Q: What does PBEsol give for an As atom occupying a Ge lattice site (As_Ge) in Al4Y3Ge2 (P31m) (1 in 6)?
A: The substitution energy is -0.37 eV.

Task: estimate the r2SCAN result for neutral interstitial Cl (Cl_i) in BiMgRbCl6 (P312) (27-atom cell).
Answer: largest shift of a host atom 0.571 Å

Q: What does PBEsol give for a neutral Ho vacancy defect (Vac_Ho) in hexagonal HoH3O3 (28-atom cell)?
A: The calculated gap between filled and empty levels is 0.000 eV.

Q: What does PBEsol give for an In atom occupying a Zn lattice site (In_Zn) (next to 4 Te) in ZnHgSeTe (P-4m2) (1 in 8)?
A: The substitution energy is 0.77 eV.